Simulation summary

formula  symmetry  system  method  remark  result  expt.
InAlS₃  R32, no. 155  -  RPBE  doubtful: it includes the strain energy of another functional's geometry  formation enthalpy -0.6 eV atom⁻¹  -
monoclinic Ga₂O₃(100)  -  11.9 Å slab  HSE06@PBE  -  E_vac − E_VBM 8.4 eV  -
Pt₆Si₃Ge  C2/m, no. 12  -  r²SCAN  doubtful: it includes the strain energy of another functional's geometry  excess enthalpy over a mechanical mixture of Cmcm Pt₃Ge₂ and Cmcm Pt₃Si₂ -5.765 meV/atom  -
PtPd₂NiGe₄  Pm, no. 6  -  GGA-PBE  -  unit-cell parameter a 5.692 angstrom; unit-cell parameter b 3.631 angstrom; unit-cell edge length c 6.180 angstrom; conventional unit-cell parameter β 90.03 °  -
Li₂CuGe(110)  F-43m, no. 216  8.5 Å slab  WC  doubtful: it includes the strain energy of another functional's geometry  specific surface energy 1.0 J/m^2  -
GaAl4P5  Imm2  -  PET-OMAD-S+D3(BJ) (machine-learned potential)  without LO-TO splitting  highest Γ-point phonon frequency 455 cm^-1  -
BaCuNiAs₂(100)  I-4m2, no. 119  8.4 Å slab  DFT-LDA  -  work function Φ 4.1 eV  -
HfTiSi2O8  I-4m2  P substituting for O (site 2 of 2), 1 in 24  DFT-LDA  -  total spin moment per cell 1 μ_B; maximum local spin moment 0.318 μ_B  -
FeB-type TiSi(001)  Pnma, no. 62  7.4 Å slab  GGA-PBEsol  -  mean nearest-neighbour (NN) spacing 2.442 angstrom; distance between the top and bottom atomic planes of the slab 6.572 angstrom; separation of the closest pair of atoms 2.355 angstrom  -
Li₂NbBiO₆(11-20)  R-3, no. 148  7.8 Å slab  HSE06@PBE  -  calculated band gap 2.6 eV  -
Si₅C₃Ge₂  C2, no. 5  neutral Si vacancy (site 2 of 3), 30-atom supercell, elemental reference states  DFT-LDA  doubtful: it includes the strain energy of another functional's geometry  E_f 4.0 eV  -
Ga₅PAs₄  Cm, no. 8  Ge incorporated on the As sublattice (site 1 of 2), on 1 of 12 sublattice sites  PET-OMat-S (machine-learned potential)  -  substitution energy E_sub 1.0 eV  -
In₂PSb  Pmn2₁, no. 31  -  GGA-PBE  doubtful  Debye temperature (elastic) 229.6 K  -
HfTiO4  P-421m  (100) surface, 4.8 Å film  GGA-PBE  -  specific surface energy 0.8 J/m^2  -
Zr₄RuPt₃Si₄  Pm, no. 6  As incorporated on the Si sublattice (site 2 of 4), on 1 of 8 sublattice sites  GGA-PBE  -  mean density of states in a window of roughly ±0.4 eV centred on E_F 0.471 states/eV per atom  -
Zn₅SSe₃Te(010)  Imm2, no. 44  4.0 Å slab  SevenNet-l3i5 (machine-learned potential)  -  specific surface energy 0.2 J/m^2  -
In₅P₄As  Cm, no. 8  neutral P vacancy (site 2 of 4), 30 atoms per supercell  DFT-LDA  doubtful  total spin moment per cell 0.000 μ_B; maximum local spin moment 0.000 μ_B  -
HfZrO4  Pc  -  GLLB-SC  -  calculated band gap 7.1 eV  -
GeCSi₈  P1, no. 1  -  GLLB-SC  -  calculated band gap 0.3 eV  -
AlPb₂NbO₆  Pmm2, no. 25  N incorporated on the O sublattice (site 4 of 5), N doping level: 8.33%  GGA-PBE  -  total spin moment per cell 0.999 μ_B; maximum local spin moment 0.457 μ_B  -
O1-CoO₂  -  -  optB88-vdW  doubtful: the pseudopotential, basis or grid may have caused an error  net magnetic moment μ 0.3 μB per atom  -
KMgP  P4/nmm, no. 129  neutral P self-interstitial, 24-atom supercell, elemental reference states  r²SCAN  doubtful: it includes the strain energy of another functional's geometry  E_f 2.0 eV  -
RhPt  R-3m, no. 166  neutral Rh vacancy, Pt-rich case, periodic cell with 32 atoms  GGA-PBEsol  -  E_f 1.5 eV  -
rock-salt KCl  Fm-3m  (001) surface, 6.2 Å film  DFT-LDA  -  calculated E_g^dir 5.000 eV  bulk KCl (rocksalt, Fm-3m): band gap = 8.4 eV
Ta₂O₅  -  slab cut parallel to the (010) plane, roughly 13 Å in thickness, outermost O sites occupied by S  GGA-PBEsol  -  work function Φ 4.3 eV  -
L21 VCo₂Si  -  -  GGA-PBE  -  volume 11 Å^3/atom  -
RuB2-type OsB₂  -  neutral B self-interstitial, 24 atoms per supercell  rSCAN  -  mean density of states in a window of roughly ±0.4 eV centred on E_F 0.216 states/eV per atom  -
PtNiTe₂(11-20)  R3m, no. 160  7.8 Å slab  GGA-PBEsol  -  work function Φ 4.8 eV  -
ZrWAlC  P-6m2, no. 187  neutral Zr vacancy, 32 atoms per supercell  PW91  -  mean density of states in a window of roughly ±0.4 eV centred on E_F 0.538 states/eV per atom  -
InAlP2  Pmn21  (100) surface, 8.0 Å film  r²SCAN  -  mean nearest-neighbour (NN) spacing 2.375 angstrom; distance between the top and bottom atomic planes of the slab 6.646 angstrom; separation of the closest pair of atoms 2.299 angstrom  -
TaRu₃  Pm-3m, no. 221  -  GGA-PBEsol  -  mean density of states in a window of roughly ±0.2 eV centred on E_F 1.097 states/eV per atom; average band velocity magnitude at E_F 4.884 10⁵ m/s  -
HfWO₅  Pm, no. 6  -  r2SCAN+rVV10  -  volume 13 Å^3/atom  -